Compound & Space group & Theory & Hole effective density of states (Nv) at 300 K [cm^-3] & Energy offset ΔE to the next same-spin valence band [eV] & Depth of the opposite-spin valence-band top below the VBM [eV] \\
\hline
CaNp(PO4)2 & C2 & r2SCAN meta-GGA & 1.1e+21 & 0.08 & 0.89 \\
tetragonal calcium zinc manganese fluoride CaZn$_2$MnF$_8$ & I$\bar{4}$, #82 & r2SCAN+U & 1.9e+21 & 0.03 & 1.44 \\
trigonal potassium zinc chromium chloride KZnCrCl$_6$ & P$\bar{3}$1c, #163 & r2SCAN+U+rVV10 & 1.1e+21 & 0.00 & 0.19 \\
Ce2BrCl5 & Pm & r2SCAN+U & 2e+21 & 0.00 & 1.14 \\
ZnMnFe4O8 & F-43m & r2SCAN+U & 1.1e+20 & 0.00 & 0.39 \\
monoclinic C$_{10}$H$_{14}$CuO$_4$ & P2$_1$/c, #14 & r2SCAN+rVV10 & 9.5e+20 & 0.00 & 0.23 \\
K2VBr2Cl4 & I4/m & r2SCAN+U+rVV10 & 7.2e+19 & 0.36 & 0.20 \\
CdUMoO6 & P42nm & r2SCAN+U & 5e+19 & 0.39 & 1.81 \\
triclinic rubidium protactinium neptunium oxide Rb$_2$PaNp$_3$O$_{12}$ & P1, #1 & r2SCAN meta-GGA & 4.7e+20 & 0.29 & 0.75 \\
monoclinic Li$_2$Mn(CO$_3$)(PO$_4$) & P2$_1$/m, #11 & r2SCAN+U & 6.2e+20 & 0.00 & 0.87 \\
rhombohedral barium calcium iridium oxide Ba$_3$CaIrO$_6$ & R$\bar{3}$c, #167 & r2SCAN meta-GGA & 2.2e+20 & 0.02 & 0.15 \\
monoclinic lithium copper osmium oxide Li$_4$CuOsO$_6$ & C2, #5 & r2SCAN meta-GGA & 2.6e+20 & 0.08 & 0.70 \\
trigonal Np$_2$ONS & P3m1, #156 & r2SCAN meta-GGA & 5e+21 & 0.00 & 2.06 \\
trigonal rubidium protactinium plutonium oxide Rb$_3$Pa$_2$PuO$_9$ & P$\bar{3}$m1, #164 & r2SCAN meta-GGA & 1.1e+21 & 0.00 & 0.61 \\
orthorhombic chromium vanadium oxide CrV$_{16}$O$_{41}$ & Pmm2, #25 & r2SCAN+U+rVV10 & 2e+20 & 0.04 & 1.98 \\
tetragonal gadolinium molybdenum oxide Gd$_2$Mo$_2$O$_7$ & I4$_1$/a, #88 & r2SCAN+U & 1.7e+20 & 0.06 & 2.11 \\
trigonal rubidium sodium chromium chloride Rb$_3$NaCr$_2$Cl$_9$ & P$\bar{3}$m1, #164 & r2SCAN+U+rVV10 & 5.5e+19 & 1.58 & 2.00 \\
tetragonal SrUP$_2$S$_8$ & P4$_2$/mbc, #135 & r2SCAN+rVV10 & 4.8e+20 & 0.00 & 0.62 \\
rhombohedral UHSeBr & R3m, #160 & r2SCAN+rVV10 & 4.3e+20 & 0.00 & 1.09 \\
Ni3Se4O10Cl2 & C2/m & r2SCAN+U & 5.1e+19 & 0.13 & 0.16 \\
orthorhombic cesium titanium bromide Cs$_3$Ti$_2$Br$_9$ & Cmc2$_1$, #36 & r2SCAN+U+rVV10 & 4.3e+20 & 0.00 & 1.08 \\
triclinic AuNp(PO$_4$)$_2$ & P$\bar{1}$, #2 & r2SCAN meta-GGA & 2e+21 & 0.00 & 0.02 \\
rhombohedral Ca4Ce3PuN8 & R-3m & r2SCAN meta-GGA & 4e+19 & 0.03 & 0.75 \\
monoclinic rubidium silver americium bromide Rb$_2$AgAmBr$_6$ & C2/m, #12 & r2SCAN+rVV10 & 6e+19 & 0.05 & 0.62 \\